Calculations on Cr_In in ordered In0.25Al0.75As [P-43m] (an ordered alloy, with the pure elements as reservoirs) with HSE (remark: a hybrid suits this metal reservoir poorly; not checked against measurements) yield a formation energy with Fermi level in mid gap of 1.10 eV, a most stable charge with Fermi level in mid gap of -1 e, a formation energy with Fermi level at valence band top (charge +1) of 1.03 eV, a formation energy with Fermi level at valence band top (charge 0) of 1.23 eV, a formation energy with Fermi level at valence band top (charge -1) of 2.17 eV and a formation energy with Fermi level at valence band top (charge -2) of 4.13 eV.